Simulation summary

r²SCAN gives N at a vacancy of Pt near Pt on Al's site in Pt$_{2}$Al$_{3}$ [P$\bar{3}$m1] (replacing one 1a Al atom) a relaxation volume in a 180-site supercell of -2.4 Å^3, a d$_{min}$(defect–Al) of 1.85 Å and a Bader charge on the N point-defect atom of -2.44 e.